Calculated properties

Within r²SCAN-D4//ωB97X-D3(BJ), the gas-phase dissociative ionization e⁻ + WH2F3 → WH2F2⁺ + F + 2 e⁻ (remark: not checked against measurements) is found to have a thermochemical threshold energy at 0 K of 13.15 eV. a freestanding (001)-oriented rutile TiO$_{2}$ (P42/mnm) film 9 cation layers thick (pristine surface) was studied in LDA on r²SCAN+rVV10 geometries (remark: not checked against measurements), where its surface energy (mean of both faces) equals 1.75 J/m² and its magnitude of the difference between its faces' vacuum levels equals 0.00 eV.